DFT results

1. orthorhombic P4TaV (Pmc21): r²SCAN (remark: the magnetic order is undecided) magnetic moment 0.17 μB/atom
2. Ac2Ge2O7 (P21/c), (10-2) surface: r²SCAN E_surf 0.83 J/m²